First-principles data

Crystal & Symmetry & System & Theory & Remark & Result \\
\hline
hydrogenated amorphous silicon, with 10% H (modelled as H12Si108) & - & one H2O molecule & transition-state theory on r²SCAN on r²SCAN+rVV10 geometries & not checked against measurements; a learned potential made the glass; for the intact gas, which may also react with the glass; uncertain by an order of magnitude or more; a real film may be far more permeable; in some cells the gas is partly an ion, which semilocal DFT favours, or a lower path may be missing, or what the saddle joins is unconfirmed, or one of the path's saddles is unconfirmed, so the barrier may be too low & log10 of the permeation coefficient in mol/(m·s·Pa) (low-pressure limit, 200 °C, median of 5 cells) -45.9; log10 of the permeation coefficient in mol/(m·s·Pa) (low-pressure limit, 400 °C, median of 5 cells) -36.9 \\
the aqueous cleavage of the Si-O bond of Si(OH)-O at a bridgehead of the cage Si(OSiH2O)3SiH (a cluster model of SiO2) by water & - & 3 further explicit waters, in pure water, associative path & B3LYP-D4/C-PCM & this method missed its lab check & Gibbs free energy increase at 25 °C between the two points that define the ωB97M-V barrier 98.3 kJ/mol \\
gaseous tris(methylcyclopentadienyl)yttrium (Y(MeCp)3) & - & C atom (bonded to H, 2 C and Y; C-C 1.41 Å, C-Y 2.72 Å; one of 6 alike), isolated molecule & PBEsol ΔSCF on r²SCAN+rVV10 geometries & its lab check passed, but lacked some of these elements & C 1s XPS binding energy on the vacuum scale with single-line experimental calibration 289.41 eV; C 1s binding energy shift relative to C bonded to 4 H in gas-phase CH$_{4}$ -1.43 eV \\
RuAl & No. 221 & Nb on Ru's site at the antiphase boundary on (112), with a shift of 1/2[11-1], after sliding sideways from the ideal structure & RPBE on r²SCAN geometries & not checked against measurements & E$_{seg}$ at the site nearest the fault plane, negative for binding -0.923 eV \\